First-principles data

Si(100)-(2×1) with coadsorbed OH and H (one pair per dimer, all OH along one edge of the dimer row), band of the symmetric C-H stretch of CH3 bonded to Si (3 modes per cell) at the reacting site after the step O-H* + SiMe3(NMe2) → O-SiMe3* + HNMe2, 1.2 nm² cell / rev-vdW-DF2 (remark: the product may have lower forms) / average length of the bonds undergoing the stretching vibration 1.103 Å
amorphous In-Ga-Zn oxide (In:Ga:Zn = 3:1:2), In atom (neighbours O at 2.08, 2.10, 2.17, 2.17 and 2.25 Å; nearest metal In at 2.98 Å; 2.09 Å from the defect) at an O vacancy (charge +1; the missing O was bonded to 2 In and 1 Ga; nearest metals In at 1.9 Å, In at 2.1 Å, Ga at 2.3 Å, In at 3.3 Å and In at 3.7 Å) / LAK on r2SCAN geometries (remark: not checked against measurements; a learned potential made the glass; it may ionize in a larger cell; the isotropic part lacks core polarization; this form is never the stable one in HSE06) / isotropic hyperfine interaction with the indium-115 nucleus 952 MHz / smallest-magnitude principal value of the ¹¹⁵In hyperfine tensor 899 MHz / ¹¹⁵In A-tensor principal value (middle by absolute value) 901 MHz / principal value of A(¹¹⁵In) with the largest magnitude 1055 MHz
the reaction CH2N* → HCN* + H* on Si-terminated hexagonal MoSi2(10-11) / harmonic transition-state theory on optB88-vdW//rev-vdW-DF2 (remark: the same calculation in rev-vdW-DF2 missed its lab check on barriers) / log10 of the forward rate constant in s⁻¹ at 200 °C 5.4 / log10 of the forward rate constant in s⁻¹ at 300 °C 6.7 / log10 of the forward rate constant in s⁻¹ at 400 °C 7.7 / log10 of the reverse rate coefficient in s⁻¹ per surface site at 300 °C, for unit coverages of the reacting species 4.4
O vacancy with 2 added F atoms near the amorphous HfO2/amorphous In2O3 interface, 6.5 Å into the amorphous In2O3 from interface 1 / DFT (r2SCAN) (remark: one site in one model; a lower structure may be missing; not checked against measurements) / passivation reaction energy referenced to F2 molecules, with the Fermi level at mid-gap of amorphous In2O3 (negative = exothermic) -6.17 eV / energy change on passivating with 2 HF and liberating H2 (negative if exothermic), EF at mid-gap of amorphous In2O3 -0.54 eV
dipolar dissociation (DD) channel e⁻ + BrF2 → F⁻ + [BrF]⁺ + e⁻ (gas phase) / ωB97M-V//ωB97X-D3(BJ) (remark: not checked against measurements) / thermochemical threshold Eth(0 K) 9.52 eV
MoCl5 on a clean germanium (100) surface, p(2×2) reconstruction with asymmetric (buckled) dimers, coverage 0.78 per nm², intact / rev-vdW-DF2//r2SCAN+rVV10 (remark: the same calculation in r2SCAN+rVV10 missed its lab check) / adsorption energy, defined as E(adsorbate/surface) − E(surface) − E(free adsorbate) -2.22 eV
amorphous HfO2, one H2 molecule, at one cell's lowest site, centred 2.1 Å from the nearest atom of the undisturbed glass, closest contact H to O 1.97 Å / r2SCAN on r2SCAN+rVV10 geometries (remark: not checked against measurements; a learned potential made the glass; for the intact gas, which may also react with the glass) / E_sol (vs. free gas, < 0 if bound) 0.51 eV
gaseous RhI⁺, quartet, cation of: rhodium monoiodide / r2SCAN-D4//ωB97X-D3(BJ) (remark: the doublet is spin-contaminated, so the true gap may differ much; a ground state's spin is unsure) / doublet–quartet electronic energy gap (ED − EQ) 0.26 eV
one aluminum atom incorporated on the silicon sublattice of ScSi at 2.1 Å below the scandium-terminated (010) face, axes c < a < b / r2SCAN+rVV10 on rescaled rev-vdW-DF2 geometries (remark: the same calculation in rev-vdW-DF2 missed its lab check on pure metals; run without spin, though it may be magnetic; reference state: run without spin, though it may be magnetic) / E_seg (vs. equivalent site 5.4 Å deep, negative when this site is preferred) -0.12 eV
amidine formation on Ni(111) via Me-amd(ad) + H2O(ad) → HMe-amd(ad) + OH(ad), HMe-amd: N,N'-dimethylacetamidine, Me-amd: N,N'-dimethylacetamidinate / RPBE//rev-vdW-DF2 (remark: not checked against measurements) / reaction energy with each species adsorbed separately 0.29 eV
free pair of neutral potassium and manganese atoms, lowest electronic state found, positive if the Mn end is positive / scalar-relativistic r2SCAN / dipole moment at R = 1.8 Å -5.21 D / dipole moment at R = 2 Å -5.33 D / dipole moment at R = 2.2 Å -5.46 D / dipole moment at R = 2.4 Å -5.59 D / dipole moment at R = 2.6 Å -5.74 D / dipole moment at R = 2.8 Å -5.91 D
slab of Si0.5Ge0.5(100) with OH and H bonded to the Si and Ge atoms of each dimer, respectively, on alternating sides of the row, etch step (*Ge)2(*GeH)Si(OH) + HCl(g) → (*Ge)2(*GeH)SiCl + H2O(g) (HCl replacing OH), at the Si that starts bonded to O at 1.66, Ge at 2.39, Ge at 2.39 and Ge at 2.46 Å, whose 1.66 Å bond breaks, 1.22 nm² cell / rev-vdW-DF2//r2SCAN+rVV10 (remark: not checked against measurements; one random arrangement of the alloy) / energy of adsorption before reaction (negative = favourable) -0.45 eV / net energy change from isolated reactants to isolated products -0.24 eV / reaction energy ΔEr (free reactants to adsorbed products, desorption excluded) -0.65 eV / desorption energy of the gas-phase product 0.41 eV
organosilicate glass (SiCOH) with CH2 as a quarter of its bridges (modelled as Si32C16O48H32), reaction Si-C + H2O → Si-OH + H-C of one molecule with one Si-C bond, at one 1.86 Å bond picked as typical, with the attacked Si bonded to 3 O and 1 C, and the leaving C to 2 H and 2 Si at angles of 106°, 109° and 117° to the bond / r2SCAN+rVV10 (remark: this method missed its lab check on reaction energies; the glass is a bond-switching model) / reaction energy ΔE referenced to the isolated molecule and the bare glass, negative if favorable -0.35 eV
surface reaction NH3_ads → NH2_ads + H_ads on Ru(0001) with 9.8 × 10¹⁴ cm⁻² of preadsorbed CH, 1.02 nm² cell / rev-vdW-DF2 (remark: the barrier may be too high, as the path starts above the reactants' lowest state) / stretched N-H bond length in the TS geometry (bond breaking) 1.40 Å / imaginary frequency of the transition state (magnitude, rigid slab) 1294 cm⁻¹ / net charge on the adsorbate at the saddle point (Bader partitioning) -0.12 e / E_ZPE(TS) − E_ZPE(IS) -0.20 eV
reaction AlH2(Cp)* → AlH(Cp)* + H* on Al-terminated θ-CuAl2(001) / rev-vdW-DF2 (remark: the saddle is mainly another motion than the bond's breaking) / stretched Al-H bond length in the TS geometry (bond breaking) 2.90 Å / imaginary frequency of the transition state (magnitude, rigid slab) 351 cm⁻¹ / net charge on the adsorbate at the saddle point (Bader partitioning) -1.05 e / E_ZPE(TS) − E_ZPE(IS) -0.10 eV
hydrogenated amorphous silicon carbonitride (SiCN:H) with 39% H (modelled as Si36N22C28H54), reaction Si-CH3 + H2O → Si-OH + CH4 of one molecule with one Si-CH3 bond, at one 1.86 Å bond picked for a low transition state, with the attacked Si bonded to 3 N and 1 C, and the leaving C to 3 H and 1 Si at angles of 109°, 112° and 113° to the bond, in the product / r2SCAN+rVV10 (remark: the glass is a bond-switching model) / Si(attacked)–O(molecule) distance 1.65 Å
amorphous 1:3:6 indium-gallium-zinc oxide, O atom (bonded to 1 In and 3 Zn; 3.32 Å from the defect) at an O vacancy (charge +2; the missing O was bonded to 4 Zn; nearest metals Zn at 2.2 Å, Zn at 2.3 Å, Zn at 2.5 Å, Zn at 2.6 Å and Zn at 2.7 Å) / DFT (r2SCAN) (remark: such values missed their lab check; a learned potential made the glass) / ¹⁷O quadrupole coupling constant (C_Q) 2.27 MHz / electric-field-gradient (EFG) asymmetry η 0.47
amorphous gallium-zinc oxide (5:1 Ga:Zn), O atom (bonded to 3 Ga and 1 Zn at 1.84 to 2.29 Å), defect-free, quenched sample 2 / HSE06 on r2SCAN geometries (remark: such values missed their lab check; a learned potential made the glass; the sign means little, as η is near 1) / ¹⁷O quadrupole coupling constant (C_Q) 3.64 MHz
InGaZnO4 (amorphous, low density, 4.75 g/cm³), O atom (of a hydroxyl; neighbours Ga at 1.89 Å (which has 4 O), In at 2.17 Å (5 O); H at 0.977 Å; 0.98 Å from the defect) at interstitial H (charge +1; as a hydroxyl; nearest metals Ga at 2.5 Å, Ga at 2.7 Å, In at 2.8 Å, Ga at 3.3 Å and Ga at 3.9 Å) / DFT (r2SCAN) (remark: not checked against measurements; a learned potential made the glass; includes a lasting rearrangement of the glass; without the cell's charged background, about 0.2 eV higher per unit of positive charge; with the core hole its sign may differ) / initial-state O 1s core-level binding energy shift relative to the O average in the defect-free film 0.54 eV / O 1s BE shift (initial state only, same atom, defective minus pristine) -0.11 eV
model 2 of a 4H-SiC slab with SiO2-covered polar surfaces, C dangling bond (backed by three Si) (charge 0; spin moment 1 μB; 1.0 Å into the 4H-SiC from the interface at the C face (000-1) of 4H-SiC; nearest its centre are C at 0.0 Å, Si at 1.8 Å and Si at 1.8 Å) in a stack / PBEsol on HSE06 geometries (remark: atoms' shifts narrowly missed their lab check; one small model of the interface) / initial-state shift in the 1s binding energy of one carbon atom caused by the defect centered 0.0 Å away 0.46 eV / defect-induced initial-state Si 2p binding-energy shift averaged over 3 atoms 1.8 Å from the defect center -0.05 eV / defect-induced initial-state C 1s binding-energy shift averaged over 3 atoms 2.9 Å from the defect center 0.04 eV / initial-state shift in the 2p binding energy of one silicon atom caused by the defect centered 2.9 Å away 0.02 eV / defect-induced initial-state C 1s binding-energy shift averaged over 6 atoms 3.1 Å from the defect center -0.01 eV / defect-induced initial-state O 1s binding-energy shift averaged over 2 atoms 3.2 Å from the defect center -0.06 eV
conversion of adsorbed TiF4 and adsorbed AlH2 into adsorbed AlH2F and adsorbed TiF3 on Al-terminated Al3Ti(110) / harmonic transition-state theory on rev-vdW-DF2 (remark: this method missed its lab check on barriers; the saddle has no imaginary mode on a rigid slab) / log10 k_fwd (s⁻¹ per site, unit coverages) at 200 °C 6.9 / log10 k_fwd (s⁻¹ per site, unit coverages) at 300 °C 7.9 / log10 k_fwd (s⁻¹ per site, unit coverages) at 400 °C 8.7 / log10 of the reverse rate coefficient in s⁻¹ per surface site at 300 °C, for unit coverages of the reacting species 11.5
electron-attachment-induced NH3 loss from gas-phase InCl2(NH3) giving InCl2⁻ / B2GP-PLYP-D3(BJ)//ωB97X-D3(BJ) (remark: not checked against measurements) / thermochemical threshold Eth(0 K) -2.47 eV
wurtzite Al0.67Sc0.33N doped with 8.33% La on the cation sites, (0001) film at +2% biaxial strain, one quasi-random Al28Sc16La4N48 cell / r2SCAN+rVV10 (remark: not checked against measurements) / cell length a 3.396 Å / lattice parameter c 4.976 Å
amorphous Ga-Zn oxide (Ga:Zn = 1:5), H atom (of a hydroxyl; nearest O at 0.997 and 1.76 Å; its O has Zn at 1.92 Å (which has 4 O), Zn at 2.07 Å (4 O), Zn at 2.09 Å (4 O)) at interstitial H (charge +1; as a hydroxyl; nearest metals Zn at 2.3 Å, Zn at 2.4 Å, Zn at 2.5 Å, Zn at 2.7 Å and Zn at 3.0 Å) / DFT (r2SCAN) (remark: such values missed their lab check, which had only other elements; a learned potential made the glass) / ²H quadrupole coupling constant C_Q 0.204 MHz / electric-field-gradient (EFG) asymmetry η 0.03